Simulation summary

(010)-oriented PtPdGeSi surface (Pmc21), film thickness 18.5 Å
functional: r²SCAN
remark: doubtful: it includes the strain energy of another functional's geometry
surface energy γ: 1.85 J m⁻²

(10-10)-oriented ordered PbS0.75Se0.25 surface (R-3m), film thickness 6.2 Å
functional: PET-MAD-S 1.6 (machine-learned potential)
surface energy γ: 0.42 J m⁻²

(11-20)-oriented ordered Hg0.5Zn0.5Se surface (R3m), film thickness 10.4 Å
functional: r²SCAN
EA: 4.52 eV

Ga3P2As (P-4m2)
functional: HSE06+D3(BJ)
calculated maximum gap around the Fermi energy: 2.059 eV
calculated gap between the highest occupied and lowest unoccupied levels: 2.059 eV

(11-20)-oriented AlHfN2F surface (P-6m2), film thickness 8.3 Å
functional: GGA-PBE
calculated band-gap energy: 0.50 eV

ordered In0.2Ga0.8P (Cm), V_P^0 (site 3 of 5), 30-atom simulation cell
functional: GGA-PBEsol
remark: doubtful
cell spin magnetic moment: 0.112 Bohr magnetons
largest on-site spin moment: 0.015 Bohr magnetons

CoPdNi4Si12 (Cmmm)
functional: GGA-PBEsol
V/N: 13.3 Å³/atom

(010)-oriented InAlO3 surface (Cc), film thickness 12.3 Å
functional: PBE+D3
remark: doubtful: it includes the strain energy of another functional's geometry
surface energy γ: 1.35 J m⁻²

NiAuSn2 (P-3m1), (11-20) surface, 12.5 Å film
functional: GGA-PBEsol
density of states within about 0.2 eV of the Fermi energy: 0.606 states/eV per atom

zinc-blende TiC (F-43m), B substituting for C, 1 in 16
functional: r²SCAN
cell spin magnetic moment: 0.995 Bohr magnetons
largest on-site spin moment: 0.210 Bohr magnetons

(110)-oriented Ni2InSn surface (Fm-3m), film thickness 4.5 Å
functional: vdW-DF-C09
surface energy γ: 1.17 J m⁻²

tistarite (titanium sesquioxide), (0001) facet, film thickness 9.3 Å
functional: GGA-PBEsol
remark: doubtful: it includes the strain energy of another functional's geometry
surface energy γ: 1.78 J m⁻²

(11-20)-oriented YLuO3 surface (P3m1), film thickness 3.6 Å
functional: MACE-MPA-0 (machine-learned potential)
surface energy γ: 1.26 J m⁻²

HfSSe (P2/m)
functional: PBE+D3(BJ)
a: 5.942 angstrom
unit cell dimension b: 3.662 angstrom
lattice constant c: 6.327 angstrom

BiSb5Se3Te6 (Cm)
functional: PBEsol+D3
remark: doubtful: it includes the strain energy of another functional's geometry
formation energy per atom: -0.22 eV/atom

carbon (C), P_C in a sheet, 1 of 32 replaced
functional: PET-OMat-S+D3(BJ) (machine-learned potential)
substitutional energy: 2.63 eV